{"formula": "a-InGaZnO (In:Ga:Zn = 1:2:1)", "case": "O atom (bonded to 4 In; 3.28 Å from the defect) at an O vacancy with one H 2.3 Å away (charge -1; as H on metal; the missing O was bonded to 1 In, 2 Ga and 1 Zn; the metals nearest to the vacant site are Ga at 1.6 Å, In at 1.7 Å, Ga at 2.5 Å, Zn at 2.6 Å and In at 3.7 Å)", "xc": "r²SCAN", "remark": "such values missed their lab check; a learned potential made the glass; metals trap two of the electrons, and in HSE06 such forms are almost never as stable as charge +1", "C_Q (e²qQ/h) of ¹⁷O [MHz]": -1.78, "quadrupole asymmetry parameter η": 0.77}
{"formula": "dimerized Si(100) slab (2×1 reconstruction, one terminal H per dimer atom)", "case": "band of the scissor of BH2 bonded to B (one mode per cell) at the reacting site after the step Si-H* + B2H6 → Si-B2H5* + H2, computational cell 1.2 nm² in area", "xc": "rev-vdW-DF2", "remark": "not checked against measurements; the product may have lower forms", "per-cell infrared absorption intensity for light polarized normal to the surface [km/mol]": 4.9}
{"formula": "the reactant complex of the gas-phase protolysis RuCl4 + N2H4 → Ru(NH2NH)Cl3 + HCl", "case": "singlet", "xc": "ωB97X-D3(BJ)", "r(H–Cl) for the bond made in the reaction [Å]": 2.61, "Mayer bond order of the H–Cl bond formed in the reaction": 0.03}
{"formula": "Si-rich a-SiN:H with 13 at.% H (Si52N56H16 model)", "case": "reaction Si-H + HCl → Si-Cl + H2 of one molecule with one Si-H bond, one site selected for low TS energy, d(Si–H) = 1.48 Å, attacked Si with 1 H and 3 N neighbors, leaving H with 1 Si", "xc": "transition-state theory on r2SCAN+rVV10", "remark": "not checked against measurements; the glass is a bond-switching model; may be several orders of magnitude too high; no tunnelling or back reaction", "log10(k/s⁻¹) at 25 °C, with the molecule already next to the bond": -6.1, "log₁₀ of the pseudo-first-order rate constant per bond in s⁻¹, in equilibrium with gas at 1 bar and 25 °C": -7.5}
{"formula": "Ru2Al3", "sg": "I4/mmm, No. 139", "case": "Ag_Al, energetically preferred site among the inequivalent ones", "xc": "r²SCAN", "partial charge on silver from Bader analysis [e]": -0.89, "Ag magnetic moment [μB]": 0, "relaxation volume ΔV_rel [Å^3]": 3.6, "closest Ag-Al contact [Å]": 2.58, "closest Ag-Ru contact [Å]": 2.70}
{"formula": "HF attack on a Ge(SiH3)(OH)2-SiH3 cluster representing SiGe with Ge–Si bond rupture in aqueous medium", "case": "6 extra explicit H2O, [etchant] = 1 M, direct, adduct-free alternative to the lowest pathway found", "xc": "LC-ωPBE-D3(BJ)/SMD//B3LYP-D4", "remark": "this method missed its lab check; ωB97M-V's barriers for Ge and SiGe are far above those from measured etch rates", "free energy of activation ΔG_act (25 °C, max. rise from reactants or any prior minimum) [kJ mol⁻¹]": 164.8}
{"formula": "transition state of the gas-phase protolysis Sc(acac)3 + HI → Sc(acac)2I + Hacac", "case": "singlet path, step 2 of 2; Hacac: acetylacetone (enol), acac: acetylacetonate", "xc": "ωB97X-D3(BJ)", "Sc–O distance (bond broken in the reaction) [Å]": 2.19, "Sc–O Mayer BO (bond cleaved in the reaction)": 0.66, "H–I distance (bond broken in the reaction) [Å]": 2.11, "H–I Mayer BO (bond cleaved in the reaction)": 0.39, "r(Sc–I) for the bond made in the reaction [Å]": 3.73, "Mayer bond order of the Sc–I bond formed in the reaction": 0.15}
{"formula": "amorphous In-Ga-Zn oxide (In:Ga:Zn = 1:4:1)", "case": "O atom (bonded to 2 In, 1 Ga and 1 Zn; 3.78 Å from the defect) at an O vacancy holding one H (charge +1; as H on metal; the missing O was bonded to 2 Ga; nearest metals Ga at 1.8 Å, Ga at 2.4 Å, Zn at 2.7 Å, Ga at 2.9 Å and Zn at 3.0 Å)", "xc": "r²SCAN", "remark": "such values missed their lab check; a learned potential made the glass", "C_Q (e²qQ/h) of ¹⁷O [MHz]": -2.46, "quadrupole asymmetry parameter η": 0.59}